Calculated properties

We ran HSE06 on a W_Hf-Sn_Hf pair in m-hafnium oxide (in its lowest form at each charge) (remark: the supercell may bias an open shell's anisotropy; not checked against measurements) and found that its biaxial strain coefficient of the formation energy ((001) plane, tensile strain positive) in charge state +1, Fermi energy at the valence-band maximum is 170 meV/% and its formation energy strain slope, uniaxial tension ∥ [100], q = +1, EF − E_VBM = 0 is 58 meV/%. We ran r2SCAN on an Ir_Ga center in beta-gallium oxide (in its lowest form at each charge) (remark: the supercell may bias an open shell's anisotropy; not checked against measurements) and found that its biaxial strain coefficient of the formation energy ((001) plane, tensile strain positive) in charge state +2, Fermi energy at the valence-band maximum is -44 meV/% and its formation energy strain slope, uniaxial tension ∥ [100], q = +2, EF − E_VBM = 0 is 21 meV/%. When a Ti_Zr-Si_Zr pair in m-zirconia (in its lowest form at each charge) is calculated with DD-r2SCAN (remark: the supercell may bias an open shell's anisotropy; not checked against measurements), the biaxial strain coefficient of the formation energy ((001) plane, tensile strain positive) in charge state -1, Fermi energy at the valence-band maximum is 170 meV/% and the formation energy strain slope, uniaxial tension ∥ [100], q = -1, EF − E_VBM = 0 is -13 meV/%. We ran HSE06 on a N_O-In_Sn pair in rutile tin dioxide (in its lowest form at each charge) (remark: the supercell may bias an open shell's anisotropy; not checked against measurements) and found that its biaxial strain coefficient of the formation energy ((001) plane, tensile strain positive) in charge state +3, Fermi energy at the valence-band maximum is -160 meV/%, its dE_f/dε for uniaxial stress ∥ [100] (ε > 0 in tension, q = +3, EF = E_VBM, min. over orientations) is -53 meV/% and its maximum strain derivative of the defect formation energy over orientations, uniaxial tension along [100], charge state +3, Fermi level at the VBM is -14 meV/%. We ran r2SCAN on a W_Hf-Ga_Hf pair in HZO (HfZrO₄) (space group Pc, no. 7) (an ordered alloy, in its lowest form at each charge) (remark: the supercell may bias an open shell's anisotropy; not checked against measurements) and found that its biaxial strain coefficient of the formation energy ((001) plane, tensile strain positive) in charge state -1, Fermi energy at the valence-band maximum is 48 meV/% and its formation energy strain slope, uniaxial tension ∥ [100], q = -1, EF − E_VBM = 0 is 18 meV/%. When B on Si's site next to Si on Hf's site in HfSiO4 (space group I41/amd) (in its lowest form at each charge) is calculated with DD-r2SCAN (remark: the supercell may bias an open shell's anisotropy; not checked against measurements), the biaxial strain coefficient of the formation energy ((001) plane, tensile strain positive) in charge state -2, Fermi energy at the valence-band maximum is 66 meV/%, the dE_f/dε for uniaxial stress ∥ [100] (ε > 0 in tension, q = -2, EF = E_VBM, min. over orientations) is -15 meV/% and the maximum strain derivative of the defect formation energy over orientations, uniaxial tension along [100], charge state -2, Fermi level at the VBM is 78 meV/%. We ran HSE06 on a Ti_Mg-Ga_Mg pair in magnesium oxide (MgO) (space group Fm3̄m, no. 225) (in its lowest form at each charge) (remark: the pair may not be bound; the supercell may bias an open shell's anisotropy; not checked against measurements) and found that its minimum dE_f/dε over defect orientations for biaxial tensile strain in the (001) plane, q = +2, EF at the VBM is -67 meV/%, its upper bound over defect orientations of the formation energy change per unit tensile biaxial strain in the (001) plane, charge +2, Fermi level at VBM is -31 meV/%, its dE_f/dε for uniaxial stress ∥ [110] (ε > 0 in tension, q = +2, EF = E_VBM, min. over orientations) is -35 meV/% and its maximum strain derivative of the defect formation energy over orientations, uniaxial tension along [110], charge state +2, Fermi level at the VBM is -15 meV/%. When a V_Sc-Al_Sc pair in cubic scandium oxide (in its lowest form at each charge) is calculated with DD-r2SCAN (remark: the supercell may bias an open shell's anisotropy; not checked against measurements), the min. slope of formation energy vs. (001) biaxial tensile strain across orientational variants of the defect, charge 0 is 46 meV/%, the maximum dE_f/dε over defect orientations for biaxial tensile strain in the (001) plane, charge state 0 is 84 meV/%, the lowest slope of formation energy vs. tensile strain among defect orientations, uniaxial stress along [110], charge 0 is -24 meV/% and the rate of change of the formation energy with uniaxial-stress tensile strain along [110], q = 0, highest value over orientations is 89 meV/%. When a Mg_Si-Al_Si pair in β-silicon nitride (in its lowest form at each charge) is calculated with DD-r2SCAN (remark: the pair may not be bound; the supercell may bias an open shell's anisotropy; not checked against measurements), the biaxial strain coefficient of the formation energy ((001) plane, tensile strain positive) in charge state -2, Fermi energy at the valence-band maximum is -355 meV/%, the dE_f/dε for uniaxial stress ∥ [100] (ε > 0 in tension, q = -2, EF = E_VBM, min. over orientations) is -159 meV/% and the maximum strain derivative of the defect formation energy over orientations, uniaxial tension along [100], charge state -2, Fermi level at the VBM is -49 meV/%. We ran DD-r2SCAN on a Hᵢ-Na_Ca pair in calcium fluoride (CaF₂) (space group Fm3̄m, no. 225) (in its lowest form at each charge) (remark: the supercell may bias an open shell's anisotropy; not checked against measurements) and found that its minimum dE_f/dε over defect orientations for biaxial tensile strain in the (001) plane, q = +1, EF at the VBM is -140 meV/%, its upper bound over defect orientations of the formation energy change per unit tensile biaxial strain in the (001) plane, charge +1, Fermi level at VBM is -7 meV/%, its dE_f/dε for uniaxial stress ∥ [110] (ε > 0 in tension, q = +1, EF = E_VBM, min. over orientations) is -66 meV/% and its maximum strain derivative of the defect formation energy over orientations, uniaxial tension along [110], charge state +1, Fermi level at the VBM is 1 meV/%. When a V_Se-V_Se pair in zinc-blende ZnSe (in its lowest form at each charge) is calculated with HSE06 (remark: not checked against measurements), the min. slope of formation energy vs. (001) biaxial tensile strain across orientational variants of the defect, charge 0 is 47 meV/%, the maximum dE_f/dε over defect orientations for biaxial tensile strain in the (001) plane, charge state 0 is 99 meV/%, the lowest slope of formation energy vs. tensile strain among defect orientations, uniaxial stress along [110], charge 0 is 12 meV/% and the rate of change of the formation energy with uniaxial-stress tensile strain along [110], q = 0, highest value over orientations is 75 meV/%. We ran r2SCAN on C on Al's site next to Zn on Al's site in α-Al2O3 (space group R-3c) (in its lowest form at each charge) (remark: the supercell may bias an open shell's anisotropy; not checked against measurements) and found that its biaxial strain coefficient of the formation energy ((001) plane, tensile strain positive) in charge state -1, Fermi energy at the valence-band maximum is -92 meV/%, its dE_f/dε for uniaxial stress ∥ [100] (ε > 0 in tension, q = -1, EF = E_VBM, min. over orientations) is -40 meV/% and its maximum strain derivative of the defect formation energy over orientations, uniaxial tension along [100], charge state -1, Fermi level at the VBM is -18 meV/%. When an Al_Y-Al_Y pair in C-type yttrium oxide (in its lowest form at each charge) is calculated with HSE06 (remark: the supercell may bias an open shell's anisotropy; unreliable, as a carrier is only weakly bound; not checked against measurements), the minimum dE_f/dε over defect orientations for biaxial tensile strain in the (001) plane, q = -1, EF at the VBM is 154 meV/%, the upper bound over defect orientations of the formation energy change per unit tensile biaxial strain in the (001) plane, charge -1, Fermi level at VBM is 242 meV/%, the dE_f/dε for uniaxial stress ∥ [110] (ε > 0 in tension, q = -1, EF = E_VBM, min. over orientations) is 14 meV/% and the maximum strain derivative of the defect formation energy over orientations, uniaxial tension along [110], charge state -1, Fermi level at the VBM is 147 meV/%. When a Zn_Cu-Cl_O pair in cuprite (cuprous oxide) (in its lowest form at each charge) is calculated with HSE06 (remark: the supercell may bias an open shell's anisotropy; not checked against measurements), the minimum dE_f/dε over defect orientations for biaxial tensile strain in the (001) plane, q = +1, EF at the VBM is -72 meV/%, the upper bound over defect orientations of the formation energy change per unit tensile biaxial strain in the (001) plane, charge +1, Fermi level at VBM is 4 meV/%, the dE_f/dε for uniaxial stress ∥ [110] (ε > 0 in tension, q = +1, EF = E_VBM, min. over orientations) is -26 meV/% and the maximum strain derivative of the defect formation energy over orientations, uniaxial tension along [110], charge state +1, Fermi level at the VBM is 9 meV/%. When Hf on Si's site next to Hf on Si's site in alpha-quartz SiO2 (space group P3221) (in its lowest form at each charge) is calculated with DD-r2SCAN (remark: the supercell may bias an open shell's anisotropy; depends on the cell's size; not checked against measurements), the biaxial strain coefficient of the formation energy ((001) plane, tensile strain positive) in charge state +1, Fermi energy at the valence-band maximum is -100 meV/%, the dE_f/dε for uniaxial stress ∥ [100] (ε > 0 in tension, q = +1, EF = E_VBM, min. over orientations) is -81 meV/% and the maximum strain derivative of the defect formation energy over orientations, uniaxial tension along [100], charge state +1, Fermi level at the VBM is 0 meV/%. When La on Zr's site next to Y on Zr's site in ZrSiO4 (space group I41/amd) (in its lowest form at each charge) is calculated with DD-r2SCAN (remark: the supercell may bias an open shell's anisotropy; not checked against measurements), the biaxial strain coefficient of the formation energy ((001) plane, tensile strain positive) in charge state -1, Fermi energy at the valence-band maximum is -443 meV/%, the dE_f/dε for uniaxial stress ∥ [100] (ε > 0 in tension, q = -1, EF = E_VBM, min. over orientations) is -225 meV/% and the maximum strain derivative of the defect formation energy over orientations, uniaxial tension along [100], charge state -1, Fermi level at the VBM is -197 meV/%.